r2SCAN+rVV10 run on Zr2Bi in I4/mmm finished: maximum local magnetic moment = 0.22 Bohr magnetons, saturation magnetisation μ_0M_s = 0.00 T, unsigned degree of spin polarisation at EF = 0.0 %, energy advantage of parallel spin alignment over the best alternative arrangement = -6 meV per magnetic atom
r2SCAN+rVV10 run on ZrTiGe in I4/mmm, tetragonal finished: maximum local magnetic moment = 0.75 Bohr magnetons, saturation magnetisation μ_0M_s = 0.00 T, unsigned degree of spin polarisation at EF = 0.0 %, energy advantage of parallel spin alignment over the best alternative arrangement = -10 meV per magnetic atom